DFT results

| crystal | case | functional | result |
|---|---|---|---|
| activated complex in the gas-phase protolytic reaction between SiHCl3 and HBr that yields SiBrCl3 and H2 | on the singlet potential energy surface | ωB97X-D3(BJ) | incipient H–H bond length 0.93 Å; Mayer bond order for the newly forming hydrogen–hydrogen bond 0.42 |
| the gas-phase oxidative addition Mo(CH2CHCHCH2)2 + H2 → MoH2(CH2CHCHCH2)2 | - | ωB97X-D3(BJ) | d(H–H) of the cleaved bond in the product 1.47 Å; MBO of the cleaved H–H bond in the product 0.07; r(Mo–H) for the bond formed in the product 1.67 Å; product Mayer bond order for the newly created Mo–H bond 0.83; charge on the molybdenum centre in the product by Hirshfeld partitioning 0.47 e |